Computed values

formula & space group & method & enthalpy of formation [eV per atom] \\
\hline
Ti2ZrNi4Si4 & Immm, no. 71 & r2SCAN+rVV10 & -0.88 \\
CaPd4In2 & I4/mcm, no. 140 & r2SCAN & -0.66 \\